[MS1] tetragonal ZrGaSn2 (I4/mmm): electronic DOS in a window of about ±0.2 eV centered on the Fermi energy = 0.649 states/eV per atom, average Fermi velocity = 4.733 10⁵ m/s
[mBJ] double perovskite Sr2AlTaO6 (Fm-3m): calculated band-gap energy = 4.94 eV
[TASK] trigonal Ba3Ca2Nb4O15 (P3m1): orientationally averaged effective hole mass (harmonic average) = 1.837 m0
[PBEsol] N-Nb2O5 (C2/m), -1.2% biaxial strain in the (001) plane: CBM effective mass = 0.66 m0 [observed: Nb2O5 (α): electron mass 4 m_e (oxygen-deficient, n-type, Seebeck effect)]
[HSE06] triclinic La4ZnNi3O10 (P-1): total magnetic moment per atom = 0.22 μ_B/atom
[TM] HfZr2N (Immm), +1.5% biaxial strain in the (001) plane, other dimensions held: electronic DOS in a window of about ±0.2 eV centered on the Fermi energy = 0.526 states/eV per atom, average Fermi velocity = 3.757 10⁵ m/s
[PBEsol+DMFT] Co3Pt2Al3 (R-3m): calculated band-gap energy = 0.00 eV
[LDA] ScAg5As (P4/mmm), +1% biaxial strain in the (001) plane: volume = 18.3 Å³/atom
[HSE06] rhombohedral Mg2MoInO6 (R3), -1% (0001) biaxial strain: total magnetic moment per atom = 0.10 μ_B/atom
[PBEsol] Ag2ScTlS4 (I-4): volume = 24.0 Å³/atom
[SevenNet-0 (machine-learned potential)] hexagonal Ti4GaSn (P-6m2): formation enthalpy = -0.39 eV per atom
[PET-OMat-S (machine-learned potential)] Pt8Ge (I4/mmm) (remark: without LO-TO splitting): highest-frequency Γ mode without LO–TO splitting = 165 cm^-1
[r2SCAN] W (Pm-3n), +1% uniaxial strain along [111]: lattice parameter a = 5.066 Å, density ρ = 18.79 g/cm3, nearest-neighbor distance averaged over all atoms = 2.605 Å, shortest bond length from W to its first coordination sphere = 2.533 Å, longest W bond length in the first coordination shell = 3.124 Å, average Poisson strain = -0.340 % [observed: unstrained W (β (A15), Pm-3n): a = 5.04 Å (unstable phase); unstrained W (β-W (A15), Pm-3n): density 19 g/cm³ (X-ray density from lattice constant)]
[PBEsol] tetragonal Mn2CoPd (P4/mmm): total magnetic moment per atom = 2.22 μ_B/atom
[r2SCAN] tetragonal BaNb7O9 (P4/mmm): electronic DOS in a window of about ±0.4 eV centered on the Fermi energy = 0.237 states/eV per atom
[MACE-MPA-0 (machine-learned potential)] tetragonal Cs2FeBrF6 (I4/mmm), uniaxial [110] strain of +2.4%, laterally clamped: strain energy Es = 1.159 meV atom⁻¹, uniaxial stress σ (positive in tension) = 0.707 GPa
[r2SCAN] tetragonal HfPd6Sn (P4/mmm): volume = 15.9 Å³/atom
[r2SCAN] monoclinic Nb8CuNi3 (C2/m): average distance from the Cu site to its 12 nearest neighbors = 2.753 Å
[HSE06] MoPd7 (I4/mmm): volume = 14.8 Å³/atom
[r2SCAN] FeCoPt5 (R3m), +0.5% uniaxial strain along [0001]: electronic DOS in a window of about ±0.2 eV centered on the Fermi energy = 0.814 states/eV per atom, near-EF spin polarization = -30.38 %, highest spin magnetic moment among all atomic sites = 3.212 μ_B
[MACE-MPA-0 (machine-learned potential)] orthorhombic TiMnIrPt (Pmmm): compression modulus = 220 GPa
[r2SCAN] tetragonal Rb2Sc2Sb2S (I4/mmm): volume = 32.4 Å³/atom
[MN15] monoclinic SbAs3Se6 (P2_1/m), +0.8% uniaxial deformation along [100]: calculated lowest direct band-gap energy E_dir = 2.506 eV
[PBEsol+DMFT] MoSn2S4Se2 (C2/m): maximum PM-phase persistent d-shell moment = 1.357 μ_B, largest unscreened (instantaneous) d-shell local moment = 2.157 μ_B